Calculated properties

monoclinic Sb7O5F11 (space group #5) was studied in evGW0@r²SCAN, where its theoretical smallest direct gap equals 5.722 eV.